Computed values

1. pristine (111) facet of Al, ordered monolayer of the thiol C10H5F17S (R-SH → RS* + ½ H2, R = 1H,1H,2H,2H-perfluorodecyl), grafting density 2.9 molecules/nm², 1 per simulation cell: rev-vdW-DF2 (remark: not checked against measurements; a thicker slab binds a little more weakly) monolayer formation energy per molecule from the uncoated substrate and the vapor (negative values favorable) -1.76 eV, monolayer formation energy per unit area from the uncoated surface and the gas (negative if favourable) -5.1 eV/nm²